DFT results

crystal, space group, system, functional, remark, result
CoNiGeSi, Pmc21, "(010) surface, 11.6 Å film", DFT-PBEsol, -, mean distance to the closest neighbouring atom 2.257 Å; geometric slab thickness excluding atomic radii 10.41 Å; minimum atomic pair distance r_min 2.192 Å
B1 PbS (110), -, 10.6 Å thick film, DFT-PBEsol, -, surface energy γ 0.59 J m-2
InAlO3 (11-20), "R3m, No. 160", 6.5 Å thick film, DFT (r2SCAN), -, mean distance to the closest neighbouring atom 1.872 Å; geometric slab thickness excluding atomic radii 6.294 Å; minimum atomic pair distance r_min 1.718 Å
TiGeO4, "P-421m, No. 113", "neutral Ge vacancy defect, 24-atom cell, μi = μi(pure element)", LAK, doubtful: it includes the strain energy of another functional's geometry, E_f 11.36 eV